Computed values

CuFe2Se4 in Fd-3m
functional: GGA-PBEsol
remark: doubtful: it includes the strain energy of another functional's geometry
E_form: -0.27 eV/atom

Fe₄Co₃Pd in #229
functional: GGA-PBEsol
DOS within ~0.2 eV of EF: 1.030 states/eV per atom
DOS spin polarization near EF: -70.47 %
shear modulus (VRH average): 49.77 GPa
E_VRH: 138.5 GPa
C11: 221.7 GPa
C12: 207.2 GPa